Simulation summary

Compound; Case; Functional; Remark; Result
a-HfO2-coated a-InGa3Zn2O8; "N on O's site with added H (charge 0; 4.9 Å into the amorphous InGa3Zn2O8 from the interface; nearest its centre are Zn at 0.8 Å, O at 1.5 Å and H at 2.1 Å) in a stack"; PBEsol on HSE06 geometries; "atoms' shifts narrowly missed their lab check; one small model of the interface; includes a wider rearrangement of the stack"; "initial-state In 3d binding energy shift due to the defect, for a single atom 2.9 Å from the defect centre 0.16 eV; initial-state O 1s binding energy shift due to the defect, for a single atom 2.9 Å from the defect centre 0.12 eV; initial-state O 1s BE shift due to the defect for the atom with the lower of 2 distinct values 3.0 Å from its center -0.18 eV; initial-state O 1s core-level shift (CLS) in binding energy due to the defect for a single atom at 3.0 Å from its centre (higher in value of 2 inequivalent sites there) -0.10 eV; initial-state O 1s binding energy shift due to the defect, for a single atom 3.1 Å from the defect centre -0.16 eV; defect-induced In 3d XPS binding energy shift in the initial-state approximation, averaged over 2 atoms located 3.9 Å from the center of the defect -0.05 eV"
a-Al2O3-coated a-InGaZnO4; "O vacancy with 2 N in place of 2 O beside it (charge +2; 0.8 Å into the amorphous InGaZnO4 from the interface; nearest its centre are N at 1.4 Å, In at 1.6 Å and O at 1.8 Å) in a stack"; PBEsol on HSE06 geometries; "atoms' shifts narrowly missed their lab check; one small model of the interface; includes a wider rearrangement of the stack"; "initial-state In 3d binding energy shift due to the defect, for a single atom 1.6 Å from the defect centre 0.27 eV; initial-state O 1s binding energy shift due to the defect, for a single atom 1.8 Å from the defect centre 2.48 eV; initial-state In 3d binding energy shift due to the defect, for a single atom 2.2 Å from the defect centre 0.43 eV; initial-state Al 2p binding energy shift due to the defect, for a single atom 2.6 Å from the defect centre 0.77 eV; initial-state O 1s binding energy shift due to the defect, for a single atom 2.8 Å from the defect centre 0.33 eV; initial-state Ga 2p binding energy shift due to the defect, for a single atom 3.0 Å from the defect centre 0.93 eV"